We ran rMS-RPBEl on orthorhombic Pd4Sr3Sb4 (Pmmm, #47) and found that its density of states within about 0.4 eV of the Fermi level is 0.334 states/eV per atom. When Pu2SbP (P4/mmm) is calculated with r2SCAN, the density of states within about 0.4 eV of the Fermi level is 1.202 states/eV per atom, the spin polarisation near the Fermi level is 96.61 %, the largest spin moment on one atom is 5.020 μB and the energy of mixing from PuSb and PuP in the Fm-3m structure is 96.81 meV/atom. When a substitutional indium impurity at the germanium site (InGe) in hexagonal Ni2La2GeAs (P-6m2, #187) (1 in every 4 substituted) is calculated with r2SCAN, the density of states within about 0.4 eV of the Fermi level is 0.682 states/eV per atom. When hexagonal Al6Sb5As (P-62m, #189) is calculated with OFR2, the density of states within about 0.4 eV of the Fermi level is 0.357 states/eV per atom and the energy of mixing from AlAs and AlSb in the P63/mmc structure is 10.13 meV/atom. We ran r2SCAN on tetragonal Cu4Ca2Si3P (P4mm, #99) and found that its density of states within about 0.4 eV of the Fermi level is 0.248 states/eV per atom. We ran TASK on a substitutional gallium impurity at the aluminum site (GaAl) (site 1 of 4) in trigonal ordered Sr0.75Ca0.25Al2 (P3m1, #156) (1 in every 24 substituted) and found that its density of states within about 0.4 eV of the Fermi level is 0.401 states/eV per atom. When a substitutional tungsten impurity at the tantalum site (WTa) (next to 2 Ag, 7 Al, 3 Cu and 4 Ta) in monoclinic Al2CuAgTa2 (Pm, #6) (1 in every 12 substituted) is calculated with HSE06 (remark: doubtful: the average over energy may be far from the value at the Fermi level itself, and can even change the other way), the density of states within about 0.4 eV of the Fermi level is 0.378 states/eV per atom. We ran HSE06 on orthorhombic Cu2SrO3 (Cmmm, #65) and found that its density of states within about 0.4 eV of the Fermi level is 0.243 states/eV per atom.